{"compound": "SnZnY", "space_group": "P63/mmc", "method": "HSE06, intrinsic part, bands filled at 300 K", "spin Hall conductivity (HSE06) [ħ/e S/cm]": -81, "σ_SH (HSE06, spin ∥ spin current) [ħ/e S/cm]": 41}
{"compound": "ordered Hg0.5Zn0.5SnSb2", "space_group": "I-4", "method": "HSE06, intrinsic part, bands filled at 300 K", "spin Hall conductivity (HSE06) [ħ/e S/cm]": 7, "σ_SH (HSE06, spin ∥ spin current) [ħ/e S/cm]": 5}
{"compound": "nevskite (BiSe)", "space_group": "P-3m1", "method": "HSE06, intrinsic part, bands filled at 300 K", "spin Hall conductivity (HSE06) [ħ/e S/cm]": 185, "σ_SH (HSE06, spin ∥ spin current) [ħ/e S/cm]": 101}
{"compound": "zinc-blende BePo", "space_group": "F-43m", "method": "HSE06, intrinsic part, bands filled at 300 K", "spin Hall conductivity (HSE06) [ħ/e S/cm]": -8, "σ_SH (HSE06, spin ∥ spin current) [ħ/e S/cm]": 0}
{"compound": "Pb3AlZr5", "space_group": "P63/mcm", "method": "HSE06, intrinsic part, bands filled at 300 K", "spin Hall conductivity (HSE06) [ħ/e S/cm]": -233, "σ_SH (HSE06, spin ∥ spin current) [ħ/e S/cm]": 178}
{"compound": "TaN", "space_group": "P-62m", "method": "HSE06, intrinsic part, bands filled at 300 K", "spin Hall conductivity (HSE06) [ħ/e S/cm]": -102}
{"compound": "Bi2Pb2Cd", "space_group": "I4/mmm", "method": "HSE06, intrinsic part, bands filled at 300 K", "spin Hall conductivity (HSE06) [ħ/e S/cm]": 998, "σ_SH (HSE06, spin ∥ spin current) [ħ/e S/cm]": 5}
{"compound": "ZrNbC2", "space_group": "R-3m", "method": "HSE06, intrinsic part, bands filled at 300 K", "spin Hall conductivity (HSE06) [ħ/e S/cm]": -199, "σ_SH (HSE06, spin ∥ spin current) [ħ/e S/cm]": 62}
{"compound": "rock-salt HfC", "space_group": "Fm-3m", "method": "HSE06, intrinsic part, bands filled at 300 K", "spin Hall conductivity (HSE06) [ħ/e S/cm]": -378, "σ_SH (HSE06, spin ∥ spin current) [ħ/e S/cm]": 0}
{"compound": "CsCl-type PdCa", "space_group": "Pm-3m", "method": "HSE06, intrinsic part, bands filled at 300 K", "spin Hall conductivity (HSE06) [ħ/e S/cm]": 98, "σ_SH (HSE06, spin ∥ spin current) [ħ/e S/cm]": 0}
{"compound": "Au2Sb", "space_group": "P-3m1", "method": "HSE06, intrinsic part, bands filled at 300 K", "spin Hall conductivity (HSE06) [ħ/e S/cm]": 251, "σ_SH (HSE06, spin ∥ spin current) [ħ/e S/cm]": 92}
{"compound": "V2Hf2C3", "space_group": "C2/m", "method": "HSE06, intrinsic part, bands filled at 300 K", "spin Hall conductivity (HSE06) [ħ/e S/cm]": -319, "σ_SH (HSE06, spin ∥ spin current) [ħ/e S/cm]": 99}